Relaxed structures from a DFT study of interstitial H near the interface of amorphous HfO2 on monolayer WS2

They can include metastable forms and reference structures, such as a clean host or a free molecule. Learned potentials proposed many of the starting structures, and made any amorphous part.

A periodic cell (H9Hf46O96S32W16, charge -1), relaxed in r2SCAN+rVV10:
199
Lattice="12.6808 0 0 0 10.9819 0 0 0 19.6542" pbc="T T T"
S 10.797 1.45 1.44
S 10.828 6.902 1.426
S 12.417 9.673 1.387
S 1.34 1.45 1.468
S 4.463 1.453 1.496
S 7.635 1.452 1.451
S 2.887 4.182 1.51
S 6.059 4.19 1.474
S 9.254 4.171 1.48
S 12.425 4.166 1.472
S 1.323 6.933 1.454
S 7.641 6.936 1.454
S 4.467 6.963 1.498
S 2.912 9.708 1.475
S 6.056 9.704 1.495
S 9.233 9.704 1.455
W 12.388 0.524 2.918
W 6.076 0.545 3.047
W 9.223 0.547 3.016
W 10.838 3.245 3.038
W 7.65 3.276 3.027
W 2.901 6.031 3.044
W 6.067 6.028 3.034
W 9.236 6.024 3.009
W 12.418 6.015 3.013
W 1.306 8.778 2.997
W 7.642 8.765 3.017
W 10.841 8.751 2.962
W 2.884 0.557 3.08
W 1.327 3.242 3.081
W 4.49 3.285 3.057
W 4.483 8.786 3.054
S 10.823 6.944 4.549
S 9.26 9.656 4.522
S 12.41 9.703 4.516
S 10.843 1.41 4.598
S 4.498 1.458 4.624
S 7.663 1.458 4.609
S 2.915 4.211 4.626
S 6.085 4.206 4.603
S 9.248 4.19 4.585
S 12.407 4.21 4.606
S 4.492 6.948 4.608
S 7.66 6.942 4.583
S 1.306 6.955 4.58
S 2.879 9.671 4.606
S 6.083 9.689 4.615
S 1.463 1.531 4.79
H 2.384 2.064 5.719
H 8.985 10.083 6.672
H 11.357 7.448 6.853
H 8.97 3.386 7.16
O 11.902 10.643 7.294
O 2.562 2.121 7.4
O 12.07 2.546 7.402
H 6.269 5.412 7.416
O 12.165 7.508 7.38
O 9.142 10.736 7.365
Hf 10.713 1.174 7.507
O 6.7 6.271 7.566
O 1.567 4.733 7.668
O 3.636 6.561 7.682
O 5.315 3.837 7.825
O 8.913 2.805 7.939
O 4.302 9.761 7.865
O 1.909 9.76 8.014
O 5.167 1.058 8.303
Hf 3.572 4.663 8.31
Hf 3.105 0.493 8.391
O 11.007 4.958 8.37
Hf 12.652 9.275 8.438
Hf 1.006 2.849 8.467
O 7.56 8.932 8.504
Hf 0.086 5.815 8.583
Hf 6.591 2.566 8.679
Hf 3.253 8.177 8.665
Hf 5.979 10.166 8.878
O 1.295 7.487 9.101
O 7.492 0.643 9.271
O 1.038 1.068 9.345
Hf 7.196 6.99 9.279
O 10.435 0.72 9.428
O 9.114 6.408 9.443
O 10.707 8.829 9.443
Hf 9.096 10.034 9.411
O 7.461 4.399 9.587
Hf 9.597 4.373 9.631
O 5.297 8.046 9.603
O 2.961 3.184 9.686
O 0.572 4.26 9.958
O 3.706 5.527 10.199
O 3.175 0.168 10.375
O 0.447 9.675 10.403
O 5.949 2.515 10.547
O 12.171 6.53 10.47
O 11.117 3.173 10.612
O 3.06 8.27 10.797
O 5.789 10.534 10.814
O 8.434 8.512 10.875
O 8.553 2.632 11.019
Hf 10.202 7.334 10.966
O 6.503 6.2 11.136
Hf 1.167 0.497 11.245
Hf 0.876 7.904 11.212
Hf 10.304 1.539 11.324
Hf 4.622 6.945 11.33
O 8.873 10.901 11.332
O 10.237 5.318 11.41
Hf 7.102 1.04 11.45
Hf 2.945 3.998 11.511
Hf 6.844 4.137 11.586
Hf 12.177 4.665 11.682
Hf 4.041 10.156 11.904
O 1.499 5.429 12.009
O 1.785 2.284 12.143
O 12.033 0.737 12.221
O 11.63 8.239 12.162
O 4.891 4.225 12.329
O 5.243 8.575 12.527
O 2.079 10.219 12.535
Hf 8.249 9.268 12.786
O 9.273 7.37 13.019
O 4.541 0.609 13.087
O 6.865 2.411 13.064
O 8.2 4.656 13.061
O 1.509 7.87 13.075
O 3.752 6.527 13.162
O 7.136 10.855 13.212
O 9.803 1.681 13.311
O 12.3 3.565 13.408
O 9.944 9.809 13.545
O 2.785 4.014 13.733
O 12.186 6.135 13.683
Hf 1.792 6.063 14.033
Hf 11.05 7.924 14.094
Hf 11.167 0.346 14.164
Hf 1.324 2.58 14.183
O 6.026 5.935 14.22
Hf 8.538 2.998 14.313
Hf 8.058 6.267 14.422
Hf 5.023 7.721 14.375
O 7.188 8.295 14.426
Hf 1.604 9.434 14.427
Hf 5.906 0.871 14.487
Hf 4.649 4.451 14.489
O 12.245 9.572 14.58
O 1.714 0.527 14.704
O 3.559 9.077 14.872
O 4.788 2.483 15.166
Hf 11.566 4.765 15.209
O 9.998 6.151 15.164
O 12.437 1.743 15.375
O 0.945 4.554 15.364
O 1.361 7.519 15.42
O 10.187 3.253 15.489
O 7.809 4.508 15.535
O 3.455 5.839 15.502
O 7.526 1.776 15.573
O 5.709 10.278 15.696
O 10.175 0.52 15.832
O 9.916 8.691 15.9
O 2.261 2.58 16.146
O 11.985 6.535 16.446
O 5.252 7.778 16.397
O 7.856 6.906 16.498
O 5.291 4.49 16.619
Hf 7.09 8.867 16.625
O 1.64 9.657 16.68
Hf 1.278 0.707 16.753
Hf 3.905 9.499 16.883
Hf 11.217 2.077 17.067
Hf 4.231 2.445 17.131
Hf 10.166 7.095 17.141
O 11.824 4.076 17.191
O 8.074 10.511 17.179
O 3.342 0.516 17.324
Hf 1.226 3.973 17.336
Hf 0.824 7.719 17.291
O 12.063 0.109 17.43
Hf 7.206 5.052 17.359
Hf 10.249 10.168 17.385
Hf 7.738 1.536 17.548
Hf 3.81 5.983 17.482
O 3.068 7.903 17.829
O 5.793 1.555 17.945
O 1.631 5.914 17.875
O 0.535 2.199 18.037
O 11.59 8.454 17.954
O 3.253 3.994 18.068
O 9.738 1.255 18.207
O 7.831 3.419 18.165
O 9.167 5.639 18.245
O 5.658 9.409 18.166
O 8.93 8.489 18.264
O 5.678 6.066 18.53
H 5.851 10.254 18.599
H 9.536 4.885 18.721
H 5.838 6.798 19.138
H 8.799 8.354 19.209

A periodic cell (H9Hf46O96S32W16, charge -1), relaxed in r2SCAN+rVV10:
199
Lattice="12.6808 0 0 0 10.9819 0 0 0 19.6542" pbc="T T T"
S 1.525 1.392 1.517
S 4.669 1.4 1.548
S 7.819 1.393 1.481
S 11.037 1.396 1.486
S 6.24 4.136 1.527
S 9.432 4.118 1.489
S 12.63 4.127 1.501
S 1.531 6.876 1.519
S 7.822 6.876 1.496
S 11.029 6.86 1.467
S 3.112 9.635 1.531
S 6.25 9.638 1.544
S 9.441 9.632 1.484
S 12.636 9.627 1.475
S 3.102 4.138 1.564
S 4.657 6.901 1.572
W 9.431 0.484 3.021
W 9.428 5.96 3.034
W 11.042 8.701 3.02
W 3.087 0.476 3.103
W 6.269 0.484 3.098
W 12.606 0.466 3.058
W 1.508 3.214 3.102
W 4.683 3.224 3.122
W 7.846 3.217 3.062
W 11.024 3.224 3.056
W 3.092 5.968 3.122
W 6.262 5.967 3.091
W 12.611 5.961 3.059
W 1.515 8.709 3.072
W 4.68 8.722 3.119
W 7.849 8.707 3.061
S 1.473 1.371 4.643
S 7.881 1.392 4.62
S 10.992 1.386 4.609
S 9.436 4.141 4.619
S 12.589 4.143 4.637
S 7.869 6.882 4.626
S 11.002 6.876 4.583
S 9.461 9.617 4.568
S 12.6 9.612 4.608
S 4.679 1.384 4.675
S 3.091 4.133 4.688
S 6.289 4.139 4.661
S 1.49 6.886 4.655
S 4.692 6.882 4.679
S 3.078 9.624 4.666
S 6.292 9.63 4.667
H 9.159 10.139 6.712
H 6.733 2.035 6.772
H 11.232 7.415 6.997
H 5.183 1.328 7.315
O 2.419 2.026 7.255
O 11.691 10.736 7.302
O 11.978 2.578 7.363
H 6.221 5.461 7.407
O 12.108 7.565 7.375
O 9.031 10.83 7.374
O 6.66 6.328 7.512
O 1.556 4.768 7.611
O 3.582 6.614 7.646
Hf 10.479 1.377 7.65
O 5.336 3.952 7.897
O 1.781 9.758 7.935
O 4.205 9.811 7.856
O 8.996 2.826 8.189
O 5.013 1.123 8.259
Hf 0.958 2.892 8.338
Hf 3.579 4.711 8.316
O 11.028 5.074 8.277
Hf 2.877 0.472 8.363
Hf 12.477 9.38 8.381
O 7.491 8.943 8.499
Hf 6.83 2.71 8.579
Hf 0.109 5.87 8.58
Hf 3.177 8.204 8.643
Hf 5.909 10.136 8.863
O 1.261 7.527 9.117
O 7.384 0.637 9.262
O 0.957 1.126 9.297
Hf 7.164 6.968 9.262
O 9.104 6.487 9.355
O 10.622 8.849 9.414
Hf 9.014 10.059 9.425
O 10.403 0.69 9.51
Hf 9.605 4.41 9.47
O 2.899 3.212 9.609
O 7.471 4.531 9.568
O 5.237 8.072 9.569
O 0.514 4.276 9.901
O 3.635 5.566 10.19
O 0.339 9.751 10.347
O 3.055 0.204 10.356
O 5.934 2.573 10.472
O 12.137 6.568 10.473
O 11.044 3.191 10.558
O 3.005 8.326 10.782
O 5.644 10.569 10.765
Hf 10.14 7.341 10.939
O 8.366 8.528 10.866
O 8.445 2.651 11.067
O 6.429 6.226 11.123
Hf 1.05 0.549 11.21
Hf 0.796 8.001 11.178
Hf 10.19 1.599 11.339
Hf 4.561 6.987 11.311
O 8.77 10.93 11.335
Hf 6.974 1.077 11.398
O 10.181 5.343 11.357
Hf 2.884 3.997 11.466
Hf 6.791 4.152 11.543
Hf 12.113 4.683 11.629
Hf 3.923 10.184 11.879
O 1.44 5.401 11.994
O 1.703 2.315 12.11
O 11.552 8.291 12.143
O 11.946 0.788 12.234
O 4.822 4.24 12.305
O 5.162 8.616 12.508
O 1.941 10.233 12.491
Hf 8.177 9.304 12.766
O 9.201 7.394 13.006
O 1.439 7.881 13.042
O 4.419 0.631 13.079
O 6.762 2.429 13.068
O 8.127 4.68 13.056
O 3.689 6.553 13.144
O 7.011 10.861 13.166
O 9.719 1.697 13.335
O 12.213 3.591 13.38
O 9.863 9.84 13.55
O 2.721 4.02 13.709
O 12.112 6.166 13.665
Hf 1.722 6.073 13.993
Hf 10.975 7.945 14.067
Hf 11.093 0.367 14.159
Hf 1.244 2.606 14.152
O 5.953 5.965 14.213
Hf 8.448 3.019 14.295
Hf 4.955 7.753 14.349
Hf 5.819 0.894 14.448
Hf 4.582 4.464 14.447
Hf 7.984 6.289 14.402
O 7.115 8.324 14.415
Hf 1.523 9.449 14.398
O 12.169 9.587 14.578
O 1.633 0.546 14.679
O 3.484 9.109 14.846
O 4.716 2.509 15.154
Hf 11.488 4.785 15.177
O 9.921 6.177 15.153
O 0.868 4.57 15.333
O 12.365 1.772 15.368
O 1.302 7.535 15.391
O 10.104 3.28 15.484
O 7.734 4.533 15.529
O 3.378 5.838 15.48
O 7.443 1.789 15.56
O 5.639 10.308 15.69
O 10.104 0.548 15.841
O 9.835 8.723 15.903
O 2.191 2.601 16.124
O 11.914 6.563 16.421
O 5.176 7.806 16.379
O 7.78 6.934 16.494
O 5.221 4.507 16.621
Hf 7.017 8.898 16.601
Hf 1.208 0.731 16.729
O 1.573 9.679 16.659
Hf 3.831 9.521 16.859
Hf 11.143 2.103 17.057
Hf 4.164 2.473 17.112
Hf 10.095 7.119 17.121
O 11.755 4.102 17.174
O 8.003 10.532 17.198
O 3.273 0.54 17.314
Hf 1.154 3.994 17.305
Hf 7.133 5.076 17.345
Hf 0.755 7.738 17.255
O 11.999 0.133 17.428
Hf 10.184 10.19 17.385
Hf 7.673 1.564 17.525
Hf 3.738 5.999 17.45
O 3.001 7.923 17.816
O 5.729 1.592 17.947
O 1.556 5.936 17.858
O 0.475 2.225 18.031
O 11.529 8.473 17.951
O 3.176 4.012 18.063
O 9.676 1.285 18.223
O 7.771 3.447 18.161
O 9.104 5.669 18.249
O 5.581 9.429 18.167
O 8.872 8.508 18.277
O 5.604 6.106 18.525
H 5.781 10.287 18.57
H 9.479 4.88 18.657
H 5.758 6.921 19.018
H 8.745 8.315 19.212

A periodic cell (H9Hf46O96S32W16, charge +1), relaxed in HSE06+D3(BJ):
199
Lattice="12.6808 0 0 0 10.9819 0 0 0 19.6542" pbc="T T T"
S 1.375 1.431 1.524
S 4.533 1.435 1.528
S 7.703 1.43 1.51
S 10.892 1.438 1.536
S 2.954 4.172 1.545
S 6.119 4.17 1.517
S 9.311 4.16 1.522
S 12.479 4.163 1.522
S 1.381 6.916 1.511
S 4.522 6.941 1.544
S 7.705 6.921 1.507
S 10.888 6.904 1.493
S 2.968 9.68 1.517
S 6.12 9.676 1.534
S 9.3 9.685 1.518
S 12.487 9.675 1.488
W 10.903 8.744 3.029
W 2.952 0.518 3.082
W 6.125 0.519 3.077
W 9.29 0.524 3.065
W 12.475 0.504 3.069
W 1.372 3.254 3.091
W 4.545 3.262 3.082
W 7.712 3.261 3.059
W 10.893 3.266 3.086
W 2.955 6.008 3.083
W 6.124 6.009 3.061
W 9.294 6.003 3.051
W 12.476 6.003 3.058
W 1.38 8.749 3.052
W 7.704 8.749 3.06
W 4.541 8.764 3.085
S 1.357 1.414 4.624
S 4.541 1.429 4.629
S 7.707 1.438 4.621
S 10.874 1.418 4.626
S 2.966 4.18 4.639
S 6.139 4.188 4.611
S 9.292 4.183 4.617
S 12.473 4.193 4.63
S 1.371 6.927 4.618
S 4.549 6.924 4.623
S 7.711 6.92 4.609
S 10.876 6.922 4.583
S 9.311 9.642 4.566
S 12.478 9.641 4.588
S 2.946 9.665 4.627
S 6.135 9.669 4.633
H 9.092 10.142 6.662
H 11.351 7.34 6.908
H 9.051 3.321 7.147
O 2.6 1.964 7.201
H 4.661 2.775 7.259
O 11.949 10.62 7.298
O 12.174 2.555 7.407
O 12.178 7.436 7.387
O 9.205 10.776 7.375
H 6.412 5.307 7.544
O 3.446 6.775 7.491
Hf 10.824 1.177 7.582
O 5.21 3.523 7.562
O 1.692 4.804 7.673
O 9.003 2.767 7.938
O 4.286 9.723 7.86
O 5.948 6.007 8.006
O 1.884 9.713 8.019
Hf 3.724 4.967 8.22
Hf 3.082 0.417 8.324
O 5.19 1.012 8.266
Hf 1.219 2.863 8.316
O 11.038 4.951 8.423
O 7.521 8.919 8.46
Hf 12.629 9.217 8.454
Hf 0.128 5.786 8.612
Hf 6.676 2.424 8.735
Hf 3.208 8.2 8.741
Hf 5.943 10.135 8.892
O 1.255 7.488 9.15
O 7.503 0.619 9.249
O 1.175 1.141 9.316
Hf 7.102 7.04 9.349
O 8.99 6.357 9.393
O 10.667 8.775 9.4
Hf 9.089 10.015 9.391
O 10.489 0.66 9.462
O 3.113 3.336 9.478
O 7.403 4.287 9.515
Hf 9.578 4.347 9.621
O 5.265 8.098 9.654
O 0.719 4.211 10.012
O 3.601 5.742 10.054
O 3.199 0.088 10.318
O 0.426 9.679 10.393
O 5.93 2.466 10.54
O 12.135 6.496 10.456
O 11.109 3.176 10.597
O 8.387 8.49 10.83
O 5.824 10.537 10.827
Hf 10.157 7.304 10.931
O 3.036 8.25 10.9
O 8.538 2.602 10.976
O 6.496 6.215 11.116
Hf 1.175 0.49 11.21
Hf 0.833 7.88 11.243
Hf 10.306 1.536 11.323
Hf 2.751 4.043 11.322
O 8.858 10.881 11.308
O 10.193 5.306 11.376
Hf 4.572 6.873 11.437
Hf 7.099 1.034 11.499
Hf 6.766 4.136 11.55
Hf 12.15 4.668 11.66
Hf 4.04 10.121 11.872
O 1.46 5.566 11.965
O 1.782 2.319 12.055
O 4.779 4.458 12.134
O 11.569 8.222 12.111
O 12.042 0.76 12.207
O 5.264 8.554 12.499
O 2.09 10.271 12.531
Hf 8.238 9.28 12.77
O 6.797 2.461 13.03
O 8.12 4.677 13.025
O 9.237 7.387 12.985
O 4.573 0.576 13.054
O 1.439 7.921 13.099
O 7.173 10.896 13.248
O 9.775 1.694 13.284
O 3.719 6.607 13.285
O 12.303 3.591 13.362
O 9.932 9.82 13.523
O 2.739 4.066 13.619
O 12.15 6.156 13.673
Hf 1.74 6.096 14.034
Hf 1.32 2.615 14.142
Hf 11.018 7.959 14.065
Hf 11.158 0.369 14.151
O 5.982 5.991 14.209
Hf 8.512 3.034 14.282
Hf 4.571 4.53 14.448
Hf 8.029 6.288 14.407
Hf 5.057 7.829 14.394
O 7.197 8.324 14.428
Hf 1.589 9.474 14.424
Hf 5.869 0.892 14.482
O 12.226 9.6 14.54
O 1.694 0.564 14.685
O 3.538 9.108 14.875
O 4.761 2.54 15.106
O 9.976 6.205 15.145
Hf 11.536 4.8 15.2
O 12.424 1.779 15.341
O 0.906 4.559 15.325
O 10.165 3.29 15.441
O 1.337 7.547 15.426
O 7.507 1.811 15.53
O 7.801 4.546 15.514
O 3.341 5.744 15.549
O 5.695 10.255 15.655
O 10.168 0.553 15.817
O 9.935 8.724 15.895
O 2.255 2.62 16.103
O 5.219 7.797 16.422
O 11.961 6.534 16.468
O 7.829 6.943 16.496
O 5.265 4.523 16.595
Hf 7.063 8.907 16.645
Hf 1.278 0.744 16.727
O 1.627 9.689 16.673
Hf 3.866 9.512 16.889
Hf 11.215 2.094 17.04
Hf 4.222 2.492 17.085
Hf 10.151 7.13 17.132
O 11.809 4.081 17.166
O 8.066 10.543 17.165
O 3.333 0.553 17.294
Hf 1.212 4 17.299
Hf 7.183 5.081 17.339
Hf 0.805 7.731 17.29
O 12.057 0.145 17.412
Hf 10.248 10.199 17.366
Hf 7.743 1.577 17.5
Hf 3.777 5.986 17.488
O 3.032 7.918 17.839
O 5.792 1.579 17.88
O 1.605 5.925 17.896
O 0.544 2.228 18.012
O 11.581 8.475 17.962
O 7.812 3.45 18.147
O 3.231 3.997 18.071
O 9.734 1.287 18.195
O 9.143 5.675 18.247
O 5.625 9.505 18.163
O 8.926 8.533 18.268
O 5.652 6.046 18.55
H 5.797 10.399 18.487
H 9.515 4.894 18.662
H 5.814 6.77 19.157
H 8.811 8.391 19.209

A periodic cell (H9Hf46O96S32W16, net moment 1 μB), relaxed in HSE06+D3(BJ):
199
Lattice="12.6808 0 0 0 10.9819 0 0 0 19.6542" pbc="T T T"
S 1.227 1.44 1.505
S 7.572 1.435 1.543
S 10.758 1.444 1.545
S 5.992 4.17 1.545
S 9.183 4.164 1.538
S 12.356 4.163 1.533
S 1.257 6.904 1.51
S 4.408 6.936 1.548
S 7.582 6.928 1.518
S 10.764 6.906 1.501
S 2.841 9.655 1.49
S 9.167 9.693 1.534
S 12.352 9.677 1.488
S 4.423 1.443 1.575
S 2.841 4.164 1.564
S 5.995 9.7 1.563
W 2.792 0.496 3.022
W 1.252 8.744 3.041
W 10.776 8.746 3.036
W 6.009 0.534 3.134
W 9.171 0.529 3.084
W 12.346 0.507 3.068
W 1.253 3.25 3.1
W 4.429 3.269 3.128
W 7.592 3.27 3.086
W 10.768 3.27 3.097
W 2.834 6.007 3.088
W 6.006 6.017 3.079
W 9.172 6.01 3.062
W 12.352 6.004 3.065
W 4.413 8.768 3.09
W 7.58 8.754 3.074
S 1.248 1.403 4.618
S 10.76 1.423 4.635
S 6.025 4.208 4.641
S 9.177 4.196 4.635
S 12.354 4.193 4.637
S 1.249 6.932 4.618
S 4.421 6.932 4.633
S 7.596 6.93 4.62
S 10.757 6.926 4.595
S 9.19 9.642 4.581
S 12.357 9.642 4.583
S 2.814 9.676 4.611
S 7.608 1.449 4.653
S 2.829 4.189 4.657
S 6.007 9.655 4.655
S 4.511 1.496 4.784
H 5.314 2.008 5.808
H 9.036 10.112 6.698
H 11.282 7.424 6.959
O 2.506 2.028 7.241
H 9.016 3.402 7.166
O 11.895 10.653 7.284
O 12.066 2.567 7.357
O 12.145 7.507 7.373
O 9.153 10.78 7.377
H 6.31 5.419 7.464
Hf 10.73 1.192 7.568
O 1.609 4.76 7.641
O 6.735 6.282 7.579
O 3.646 6.608 7.67
O 5.335 3.863 7.812
O 4.308 9.788 7.845
O 8.951 2.81 7.928
O 1.907 9.768 7.977
Hf 3.091 0.507 8.338
O 5.182 1.085 8.255
Hf 3.607 4.721 8.312
Hf 1.055 2.852 8.352
O 11.008 5 8.357
Hf 12.652 9.278 8.42
O 7.566 8.974 8.507
Hf 0.107 5.815 8.585
Hf 6.605 2.587 8.693
Hf 3.253 8.216 8.651
Hf 5.981 10.208 8.866
O 1.293 7.512 9.078
O 7.499 0.67 9.275
O 1.069 1.111 9.315
Hf 7.208 7.043 9.283
O 10.709 8.832 9.427
Hf 9.107 10.048 9.428
O 10.467 0.711 9.463
O 9.108 6.42 9.459
O 2.971 3.203 9.61
O 7.492 4.371 9.59
Hf 9.62 4.398 9.628
O 5.303 8.075 9.591
O 0.56 4.246 9.9
O 3.732 5.524 10.199
O 3.179 0.168 10.341
O 0.45 9.701 10.372
O 12.209 6.536 10.471
O 5.958 2.528 10.552
O 11.109 3.184 10.61
O 3.066 8.274 10.771
O 5.796 10.556 10.798
O 8.46 8.527 10.876
Hf 10.227 7.34 10.961
O 8.556 2.63 11.053
O 6.501 6.206 11.103
Hf 1.183 0.516 11.209
Hf 0.888 7.939 11.196
Hf 10.312 1.557 11.348
Hf 4.628 6.968 11.316
O 8.883 10.914 11.337
O 10.273 5.334 11.397
Hf 7.109 1.053 11.457
Hf 2.981 3.972 11.487
Hf 6.865 4.146 11.589
Hf 12.213 4.66 11.653
Hf 4.053 10.185 11.883
O 1.536 5.387 11.987
O 1.82 2.285 12.12
O 11.653 8.25 12.147
O 12.057 0.758 12.217
O 4.915 4.223 12.325
O 5.232 8.588 12.512
O 2.087 10.226 12.504
Hf 8.288 9.287 12.789
O 9.3 7.388 13.017
O 1.543 7.865 13.046
O 4.575 0.627 13.065
O 6.884 2.42 13.074
O 8.213 4.672 13.068
O 3.789 6.525 13.159
O 7.152 10.859 13.204
O 9.831 1.688 13.327
O 12.334 3.574 13.387
O 9.979 9.82 13.549
O 2.817 4.011 13.71
O 12.22 6.145 13.676
Hf 1.816 6.058 14.005
Hf 11.082 7.937 14.079
Hf 11.208 0.354 14.159
Hf 1.354 2.587 14.163
O 6.054 5.949 14.225
Hf 8.568 3.015 14.313
Hf 8.087 6.283 14.43
Hf 5.049 7.733 14.356
O 7.21 8.307 14.416
Hf 1.636 9.435 14.401
Hf 5.93 0.892 14.471
Hf 4.671 4.465 14.475
O 12.283 9.58 14.555
O 1.735 0.528 14.689
O 3.59 9.09 14.858
O 4.824 2.499 15.168
Hf 11.6 4.778 15.195
O 10.034 6.177 15.161
O 0.975 4.548 15.341
O 12.473 1.752 15.366
O 1.386 7.523 15.39
O 10.22 3.271 15.477
O 7.851 4.534 15.545
O 3.47 5.826 15.495
O 7.556 1.786 15.565
O 5.738 10.299 15.693
O 10.219 0.531 15.834
O 9.991 8.701 15.906
O 2.296 2.579 16.128
O 5.269 7.801 16.384
O 12.025 6.517 16.456
O 7.881 6.942 16.512
O 5.319 4.509 16.626
Hf 7.091 8.899 16.607
Hf 1.317 0.711 16.733
O 1.681 9.659 16.658
Hf 3.922 9.496 16.869
Hf 11.258 2.079 17.055
Hf 4.265 2.444 17.127
Hf 10.22 7.109 17.142
O 11.865 4.067 17.177
O 8.111 10.508 17.194
O 3.371 0.522 17.325
Hf 1.26 3.971 17.311
Hf 0.87 7.71 17.266
O 12.104 0.121 17.432
Hf 7.234 5.071 17.36
Hf 10.299 10.175 17.375
Hf 7.778 1.548 17.532
Hf 3.835 5.973 17.471
O 3.093 7.9 17.822
O 5.834 1.562 17.945
O 1.673 5.905 17.872
O 0.584 2.202 18.026
O 11.668 8.447 17.955
O 3.282 3.983 18.069
O 9.775 1.27 18.209
O 7.849 3.431 18.164
O 5.677 9.434 18.167
O 9.202 5.654 18.253
O 9.047 8.513 18.303
H 5.861 10.302 18.546
O 5.694 6.078 18.55
H 9.572 4.868 18.659
H 5.854 6.853 19.094
H 8.952 8.379 19.246
